Calculated properties

hexagonal Na3Bi (P63/mmc), (0001) surface plane, 4.8 Å thin film by r2SCAN → average nearest-neighbor distance 3.087 Å, film thickness t from the outermost nuclear positions 3.047 Å
rock-salt SrSe (Fm-3m), (110) surface, 15.4 Å film by LDA (remark: doubtful: it includes the strain energy of another functional's geometry) → E_surf 0.9 J/m^2
monoclinic Cd5HgS3TeSe2 (Pm) by mBJ → directionally averaged hole effective mass (harmonic mean) 0.440 m_e
orthorhombic Nb2SbO7F (Amm2) by SevenNet-0 (machine-learned potential) → mean atomic volume 13 Å³/atom
monoclinic La2LuYO6 (Pm), neutral lanthanum monovacancy (VLa) (site 1 of 2), cell size N_atoms = 30 by PBEsol → average displacement of first-nearest-neighbor atoms away from the defect site 0.249 Å, maximum host-atom displacement 0.762 Å
trigonal CdHgZnSe3 (P3m1), (11-20) surface plane, 4.3 Å thin film by HSE06 → ionization potential (IP) 6.2 eV
tetragonal ordered Ge0.25Si0.75O2 (P-4), substitutional gallium impurity at the silicon site (GaSi) (site 2 of 2), sublattice concentration 1/6 by PBE → net spin magnetization integrated over the cell 1.001 Bohr magnetons, largest on-site spin moment 0.361 Bohr magnetons
HfSeS, sheet by HSE03 → conduction band minimum below the vacuum level 5.0 eV
tetragonal ZrTaC2 (P4/mmm) by PBEsol → cell length a 3.218 Å, c 4.538 Å
TaC, (001) surface slab, around 11 angstroms thick, outermost tantalum swapped out for niobium by PBEsol → average nearest-neighbor distance 2.173 Å, thickness between the outermost atoms 8.986 Å, nearest-neighbor distance between a substituted site and the rest of the film 2.097 Å
monoclinic LaYNb2O8 (C2), substitutional zirconium impurity at the niobium site (ZrNb) (site 2 of 2), 10% Zr doping by r2SCAN → cell length a 7.223 Å, cell parameter along the b axis 11.25 Å, c 5.166 Å, ⟨d_NN⟩ (dopant site, 4-fold coordination) 2.017 Å, change in average atomic volume 0.186 %
C40 TaGe2, (0001) surface plane, 6.7 Å thin film by PBEsol → near-Fermi-level density of states (DOS, window half-width ≈ 0.2 eV) 0.946 states/eV per atom
calcite-type NaNO3, substitutional mercury impurity at the sodium site (HgNa), sublattice concentration 1/8 by PBE → energy of substitution 4.2 eV
CoNiSi2 (Pmm2), (110) surface, 4.3 Å film by LDA → near-Fermi-level density of states (DOS, window half-width ≈ 0.2 eV) 0.789 states/eV per atom, largest on-site spin moment 0.000 Bohr magnetons
Zn5S4Se (R3m) by optB88-vdW → calculated widest DOS gap near the Fermi level E_F 1.565 eV, calculated HOMO-LUMO gap 1.565 eV
Ca2SnO4 (Pbam) by PBE (remark: doubtful: it includes the strain energy of another functional's geometry) → ΔE_f -2.4 eV/atom
tetragonal WTiO4 (I-4m2), (100) surface plane, 5.8 Å thin film by r2SCAN → E_vac − E_F 4.2 eV
trigonal ordered SnSSe0.5Te0.5 (P3m1), neutral antisite tin on the tellurium sublattice (SnTe), (0001) biaxial strain ε = -0.75% (indexed on the ordered crystal's axes), 24 atoms per cell, elemental reference states by optB88-vdW (remark: doubtful: it includes the strain energy of another functional's geometry) → formation energy E_f -0.4 eV
orthorhombic IrNi2Cu (Pmmm) by optB86b-vdW (remark: doubtful: it includes the strain energy of another functional's geometry) → ΔE_f 0.0 eV/atom
rhombohedral AgCuAl2 (R3m), substitutional gold impurity at the copper site (AuCu), 11.1% Au doping by PBE → cell length a 2.894 Å, c 25.99 Å, ⟨d_NN⟩ (dopant site, 12-fold coordination) 2.842 Å, change in average atomic volume 1.003 %
monoclinic HfSn2Se6 (C2/m) by PBE0@PBE → calculated minimum direct band gap 1.767 eV
antifluorite K2Se, (111) surface plane, 17.2 Å thin film by LDA → average nearest-neighbor distance 3.218 Å, film thickness t from the outermost nuclear positions 15.10 Å, shortest interatomic distance d_min 3.207 Å
monoclinic ordered Mg0.4Cd0.2Hg0.4S0.4Te0.6 (Cm) by SevenNet-0 (machine-learned potential) → compression modulus 38 GPa
hexagonal TaV5N6 (P-62m) by PET-OMAD-S (machine-learned potential) → polycrystalline shear modulus in the Voigt-Reuss-Hill approximation 191.8 GPa, Hill-averaged Young's modulus 477.9 GPa, elastic stiffness constant C11 561.0 GPa, elastic stiffness constant C12 189.0 GPa, elastic stiffness constant C13 168.2 GPa, elastic stiffness constant C33 650.6 GPa
orthorhombic Ag2PAs2Br (Pmn21) by PBE → mean atomic volume 26 Å³/atom
antifluorite Li2S (Fm-3m), (111) surface, 16.5 Å film by MACE-MPA-0+D3(BJ) (machine-learned potential) → E_surf 0.6 J/m^2
Fe2CoNi (Pmmm), (110) surface, 8.2 Å film by PBE → E_vac − E_F 4.8 eV
orthorhombic Hf2ZrAl (Pmm2) by r2SCAN → near-Fermi-level density of states (DOS, window half-width ≈ 0.4 eV) 0.835 states/eV per atom
rhombohedral SrZrPd2Sb2 (R3m), neutral antimony self-interstitial (Sb(i)), pure-element reservoirs, 24-atom supercell by PBE (remark: doubtful: it includes the strain energy of another functional's geometry) → formation energy E_f 3.2 eV
monoclinic ordered HfTe1.5S1.5 (Pm), freestanding sheet, 3-layer stack by r²SCAN+rVV10 (remark: doubtful) → E_vac − E_F 5.0 eV
rock-salt TiN (Fm-3m), (001) surface, 18.9 Å film by PET-OMAD-S (machine-learned potential) → E_surf 1.4 J/m^2
monoclinic Ni3Cu3Sn2 (Pm), substitutional cadmium impurity at the tin site (CdSn) (site 2 of 2), 25% Cd doping by r2SCAN → cell length a 4.617 Å, cell parameter along the b axis 4.262 Å, c 5.332 Å, ⟨d_NN⟩ (dopant site, 12-fold coordination) 2.678 Å, change in average atomic volume -0.452 %